harmonic transition-state theory on optB88-vdW//rev-vdW-DF2 run on reaction Ru(cyclo[CCHCHCHCHCH])(chd)* → Ru(chd)* + cyclo[CCHCHCHCHCH]* on Ru(0001) precovered with 7.5 CO per nm², 1.59 nm² cell, chd: 1,3-cyclohexadiene (remark: the same calculation in rev-vdW-DF2 missed its lab check on clean surfaces' barriers; an adsorbate's ring lies on the surface, and has nearly left its metal) finished: log10 of the forward rate constant in s⁻¹ at 200 °C = 6.0, log10 of the forward rate constant in s⁻¹ at 300 °C = 7.2, log10 of the forward rate constant in s⁻¹ at 400 °C = 8.0
harmonic transition-state theory on rev-vdW-DF2 run on the reaction NiCp(NO)* → Ni(NO)* + (Cp)* on Si-terminated NiSi2(111) precovered with 7.8 H per nm², 1.15 nm² cell (remark: this method missed its lab check on clean surfaces' barriers; the layer rearranges into a higher form than its reference, and a lower one may exist; the path may rise further; only an estimate, as no saddle converged; may be too fast, as any rise to the separated fragments isn't counted) finished: log10 of the forward rate constant in s⁻¹ at 200 °C = -0.6, log10 of the forward rate constant in s⁻¹ at 300 °C = 1.8, log10 of the forward rate constant in s⁻¹ at 400 °C = 3.5, log10 γ (reaction probability per gas-phase collision with the surface, no blocking by the layer, 300 °C) = -11.3
harmonic transition-state theory on r2SCAN+rVV10//rev-vdW-DF2 run on the reaction Zr(MeCp)2(CH3)* → Zr(MeCp)(CH3)* + (MeCp)* on Si-terminated ZrSi2(021) (axes c < a < b) (remark: the same calculation in rev-vdW-DF2 missed its lab check on barriers; DFT didn't follow the whole path; further bonds break past the saddle) finished: log10 of the forward rate constant in s⁻¹ at 200 °C = 3.4, log10 of the forward rate constant in s⁻¹ at 300 °C = 5.2, log10 of the forward rate constant in s⁻¹ at 400 °C = 6.5, log10 of the reverse rate coefficient in s⁻¹ per surface site at 300 °C, for unit coverages of the reacting species = 1.3
harmonic transition-state theory on optB88-vdW//rev-vdW-DF2 run on reaction Ta((CH3)3CN)(N(CH3)2)2(NH2)* → Ta((CH3)3CN)(N(CH3)2)2(NH)* + H* on N-terminated ε-TaN(10-11) (remark: the same calculation in rev-vdW-DF2 missed its lab check on barriers) finished: log10 of the forward rate constant in s⁻¹ at 200 °C = 3.0, log10 of the forward rate constant in s⁻¹ at 300 °C = 4.8, log10 of the forward rate constant in s⁻¹ at 400 °C = 6.0, log10 of the reverse rate coefficient in s⁻¹ per surface site at 300 °C, for unit coverages of the reacting species = -3.3
harmonic transition-state theory on r2SCAN+rVV10//rev-vdW-DF2 run on reaction Mo((CH3)3CN)2(N(CH3)2)2* → Mo((CH3)3CN)(N(CH3)2)2* + (CH3)3CN* on Mo(110) precovered with 2.3 (CH3)3CN per nm², periodic surface cell of 1.75 square nanometres (remark: the same calculation in rev-vdW-DF2 missed its lab check on clean surfaces' barriers; may be too fast, as any rise to the separated fragments isn't counted) finished: log10 of the forward rate constant in s⁻¹ at 200 °C = 3.1, log10 of the forward rate constant in s⁻¹ at 300 °C = 4.8, log10 of the forward rate constant in s⁻¹ at 400 °C = 6.0
harmonic transition-state theory on r2SCAN+rVV10//rev-vdW-DF2 run on reaction SiH₂Cl₂* → SiH₂Cl* + Cl* on Ni-terminated δ-Ni₂Si(100) (axes b < a < c) precovered with 5.7 CO per nm², periodic surface cell of 1.05 square nanometres (remark: the same calculation in rev-vdW-DF2 missed its lab check on clean surfaces' barriers; the layer rearranges into a higher form than its reference, and a lower one may exist; an adsorbed state may be short-lived; the barrier may be too high, as the path starts above the reactants' lowest state; the saddle has no imaginary mode on a rigid slab; the barrier may be too low, as DFT didn't follow the whole path) finished: log10 of the forward rate constant in s⁻¹ at 200 °C = 0.7, log10 of the forward rate constant in s⁻¹ at 300 °C = 2.8, log10 of the forward rate constant in s⁻¹ at 400 °C = 4.3
harmonic transition-state theory on r2SCAN+rVV10//rev-vdW-DF2 run on CHCHO(ads) → CHCO(ads) + H(ads) on the Ir(100) surface (remark: the same calculation in rev-vdW-DF2 missed its lab check on barriers; the saddle has no imaginary mode on a rigid slab; the saddle is mainly another motion than the bond's breaking) finished: log10 of the forward rate constant in s⁻¹ at 200 °C = 6.3, log10 of the forward rate constant in s⁻¹ at 300 °C = 7.5, log10 of the forward rate constant in s⁻¹ at 400 °C = 8.3, log10 of the reverse rate coefficient in s⁻¹ per surface site at 300 °C, for unit coverages of the reacting species = 4.0
harmonic transition-state theory on RPBE//rev-vdW-DF2 run on reaction Ni(iPr-amd)2* → Ni(CH₃CH(CH₃)NC(CH₃)NC(CH₃)CH₃)(iPr-amd)* + H* on Al/Ni-terminated NiAl(110) precovered with 2.4 CH₃ per nm², 1.64 nm² cell, iPr-amd: N,N'-diisopropylacetamidinate (remark: the barrier may be far too high, as the path may not begin at the reactant's lowest pose; the surface itself rearranges; may be too fast, as any rise to the separated fragments isn't counted; the reactant is unbound in this method, so this means little) finished: log10 of the forward rate constant in s⁻¹ at 200 °C = 6.9, log10 of the forward rate constant in s⁻¹ at 300 °C = 8.2, log10 of the forward rate constant in s⁻¹ at 400 °C = 9.1